DFT results

Within DFT (r2SCAN), an additional Cl atom in a-Al60Ti40 (mean across supercells) (remark: not checked against measurements; a site's energy may be too low, if the glass itself settled; a most stable site has a host atom moved to another place, and a lower one may have been missed; the glass itself settled at a site, which makes this unsure; the chain of hops may not join up in DFT; a learned potential made the glass) is found to have a zero-point shift in the diffusion activation energy of -0.01 eV.
Within DFT (r2SCAN), an additional Cl atom in a-Ti42C17N41 (mean across supercells) (remark: not checked against measurements; the glass itself settled at a saddle, which makes this unsure; a site's energy may be too low, if the glass itself settled; a most stable site has a host atom moved to another place, and a lower one may have been missed; an unconverged hop may be higher; leaves out a cell with no converged saddle; a learned potential made the glass) is found to have a zero-point shift in the diffusion activation energy of 0.00 eV.